DFT results

Within r²SCAN+rVV10, a free-standing (111) film of 5 cation layers cut from polar orthorhombic (Pca21) HfO2 (polar axis c, with 4 × (O replaced by NH) on each face per 45 Å² cell) (remark: not checked against measurements) is found to have a cation interlayer relaxation Δd_1,2 vs. bulk (counted from the P+ surface) of -0.4 %, a cation interlayer relaxation Δd_2,3 vs. bulk (counted from the P+ surface) of 0.8 %, a cation interlayer relaxation Δd_3,4 vs. bulk (counted from the P+ surface) of 0.4 % and a cation interlayer relaxation Δd_4,5 vs. bulk (counted from the P+ surface) of -3.1 %.